r2SCAN gives Zr-site Mo (Mo_Zr) in monoclinic ZrO2 (defect charge of +2) (remark: such values missed their lab check, which had only other elements) a Zr 3d binding energy shift relative to defect-free bulk in the initial-state approximation (single atom 3.4 Å from the defect centre) of 0.44 eV, an initial-state Zr 3d core-level binding energy shift relative to the pristine crystal, averaged over 2 atoms at 3.5 Å from the defect center (lower value of 2 inequivalent site types at that distance) of 0.32 eV, an initial-state Zr 3d core-level binding energy shift relative to the pristine crystal, averaged over 2 atoms at 3.5 Å from the defect center (higher value of 2 inequivalent site types at that distance) of 0.41 eV, a zirconium 3d initial-state core-level shift (CLS) in binding energy with respect to the pristine crystal, for the one atom with the lower value among 2 inequivalent types 3.6 Å from the center of the defect of 0.26 eV, a Zr 3d BE shift vs. defect-free bulk in the initial-state approximation (single atom 3.6 Å from the defect centre, higher-valued of 2 environments at this distance) of 0.34 eV and a Zr 3d binding energy shift relative to defect-free bulk in the initial-state approximation (single atom 4.0 Å from the defect centre) of 0.53 eV.
r2SCAN predicts that a vacancy of Zr next to interstitial H in HfZrO4 (space group Pc) (polar orthorhombic phase, Hf and Zr in alternate (001) planes, charge -3) (remark: such values missed their lab check, which had only other elements) has a Zr 3d binding energy shift relative to defect-free bulk in the initial-state approximation (single atom 3.3 Å from the defect centre) of -0.32 eV and a Zr 3d binding energy shift relative to defect-free bulk in the initial-state approximation (single atom 3.6 Å from the defect centre) of -0.71 eV.